Q: What does r²SCAN on r²SCAN+rVV10 geometries give for a surface Si atom (bonded to 3 Si, and to C of the adsorbate; 0.3 Å below the adsorbate-free surface's top heavy atom; one of 2 alike) beside intact adsorbed phenol on bare Si(100) p(2×2) surface with tilted dimers (surface coverage 0.85 nm⁻²)?
A: The ground-state Bader charge of Si is 0.66 e, the q_Bader(Si) with the core hole (hole charge included) is -0.81 e and the initial-state Si 2p3/2 CLS range over like atoms (max − min) is 0.25 eV.

Task: estimate the r²SCAN on r²SCAN+rVV10 geometries result for a Si atom (bonded to 2 H and 2 N, and to N of the surface) of intact adsorbed SiH2(NHtBu)2 on clean (0001) surface of β-Si3N4 (surface coverage 0.67 nm⁻²) (remark: the surface is metastable, as it has a lower form; partly dissociated, with a bond stretched by over 18%; at best metastable, as a reacted form is lower).
Answer: ground-state Bader charge of Si 2.84 e, q_Bader(Si) with the core hole (hole charge included) 2.30 e and extra electrons in the adsorbate's Bader volumes with the core hole relative to the ground state (overestimate of charge transfer) 0.38

Task: estimate the r²SCAN on r²SCAN+rVV10 geometries result for a surface Si atom (bonded to 4 Ti and Si, and to Ti of the adsorbate; 0.1 Å above the adsorbate-free surface's top heavy atom) beside reacted TiCp(NMe2)3 (split into C6H18N3Ti (on Si and Ti) and C5H5 (on Ti)) on bare (001) surface of C54-TiSi2 (surface coverage 0.64 nm⁻²) (remark: the thin slab distorts; the surface is metastable, as it has a lower form; other products may be lower).
Answer: ground-state Bader charge of Si -0.72 e and q_Bader(Si) with the core hole (hole charge included) -1.13 e

Task: estimate the r²SCAN on r²SCAN+rVV10 geometries result for a Si atom (bonded to F and 3 C) of intact adsorbed SiMe3F on Ir(111) surface with a 1/4 ML (2×2) oxygen overlayer in fcc hollow sites (surface coverage 0.98 nm⁻²) (remark: the hole is probably overscreened in this small cell).
Answer: q_Bader(Si) with the core hole (hole charge included) 2.17 e and extra electrons in the adsorbate's Bader volumes with the core hole relative to the ground state (overestimate of charge transfer) 0.24

Q: What does r²SCAN give for Si diffusion via vacancies in MoP (molybdenum phosphide) (P-6m2) (P-site substitutional–vacancy pair, vacancy also on the P site)?
A: The Bader charge of Si in the lowest-energy configuration is -0.12 e, the magnetic moment of Si in the lowest-energy state is 0 μ_B, the ground-state relaxation volume is -4.4 Å3, the minimum Si-Mo distance in the ground state is 2.49 Å and the minimum Si-P distance in the ground state is 3.16 Å.

Task: estimate the r²SCAN on r²SCAN+rVV10 geometries result for a surface Si atom (bonded to Si and Ge, and to O of the adsorbate; 0.7 Å below the adsorbate-free surface's top heavy atom) beside adsorbed atomic O on clean p(2×2)-reconstructed Si0.5Ge0.5(100) surface with asymmetric dimers (surface coverage 0.82 nm⁻²) (remark: one random arrangement of the alloy; a bond of the surface opens; less sure, as electrons probably drifted into a level that the hole pulls down).
Answer: q_Bader(Si) with the core hole (hole charge included) 0.31 e